DFT results

Formula  Case  Method  Remark  Adsorption energy before reaction (negative if bound) [eV]  Energy change on going from the separated reactants to the product [eV]
(2×1) phase of H-covered Si(001)  reaction GeH2(g) + H* → GeH3* (insertion in a surface bond) at a surface Si atom, 2.36 nm² cell  RPBE//r²SCAN+rVV10  not checked against measurements  -0.33  -1.66